{"formula": "zinc-blende AlP", "sg": "F-43m", "case": "W on Al's site", "xc": "DD-RSH-CAM", "closest tungsten–phosphorus distance, charge state +2 [angstrom]": 2.33, "W displacement from the ideal lattice site, charge state +2 [angstrom]": 0.06, "closest tungsten–phosphorus distance, charge state +1 [angstrom]": 2.37, "W displacement from the ideal lattice site, charge state +1 [angstrom]": 0.05, "closest tungsten–phosphorus distance, charge state 0 [angstrom]": 2.39, "W displacement from the ideal lattice site, charge state 0 [angstrom]": 0.05}